{"formula": "indium monophosphide", "case": "P–P defect pair (P_{In}–P_{In}), charge +2, atom: P with 4 P at 2.22 to 2.67 Å, part of the defect", "xc": "r2SCAN", "P Bader charge q (ground state) [e]": 0.06, "P Bader charge variation ΔQ with respect to the perfect lattice [e]": 0.88}
{"formula": "dinickel silicide", "sg": "Pnma", "case": "one P atom captured by the Si monovacancy, P next to 9 Ni", "xc": "r2SCAN", "q_Bader(P) [e]": -0.30, "V_Bader(P) [Å³]": 12.2}